Computed values

At the derived from displacements and Berry phases for the dielectric response (r²SCAN+rVV10) level, MgMnS2 (Pmn21) shows a mean infrared-active phonon frequency of 281 cm^-1.
At the derived from displacements and Berry phases for the dielectric response (r²SCAN+U) level, VTa₂O₆ (P4₂/mnm, No. 136) shows a mean infrared-active phonon frequency of 256 cm^-1.
According to derived from displacements and Berry phases for the dielectric response (r²SCAN+U), FeGdO₃ (Pnma, No. 62) has a mean infrared-active phonon frequency of 226 cm^-1.
According to derived from displacements and Berry phases for the dielectric response (r²SCAN+U), Mn₄Sr₃BaO₁₂ (Im-3m, No. 229) has a mean infrared-active phonon frequency of 138 cm^-1.
According to derived from displacements and Berry phases for the dielectric response (r²SCAN), Y₁₃Gd₃O₂₄ (P1, No. 1) has a mean infrared-active phonon frequency of 308 cm^-1.
At the derived from displacements and Berry phases for the dielectric response (r²SCAN) level, VLi₂HO₂ (P-3m1, No. 164) shows a mean infrared-active phonon frequency of 335 cm^-1.
According to derived from displacements and Berry phases for the dielectric response (r²SCAN+U), VMnO₃ (Cc, No. 9) has a mean infrared-active phonon frequency of 253 cm^-1.